{"compound": "CH₄(ads) on NbSi₂(101̄2) with Si termination and a precoverage of 15.6 Si/nm²", "system": "1.53 nm² cell", "method": "rev-vdW-DF2", "remark": "an adsorbed state may be short-lived; the layer has a lower arrangement that the search missed; the layer is metastable", "C-H bond length of the adsorbed species [Å]": 1.10}